Computed values

formula	symmetry	case	theory	volume [Å³ per atom]
AgGaSe2O8	C2/m	+3.6% uniaxial strain along [001]	HSE06	14.6
HgGaSe₂	I4/mcm	-	r²SCAN	24.8
C₆H₂₂Br₄N₂Sn	P1̄	at 4 GPa	r2SCAN+D3(BJ)	9.5
AgCu2PSe4	I-42m	-	SCAN0	21.5